First-principles data

BaZnGa [P6$_3$/mmc, No. 194] was studied in r²SCAN (remark: without LO-TO splitting), where its maximum zone-center phonon frequency (no LO-TO splitting) equals 178 cm^-1.
CsRbAlGaS$_4$ [C2, No. 5] was studied in PET-OMAD-S (machine-learned potential), where its E$_f$ equals -1.19 eV/atom.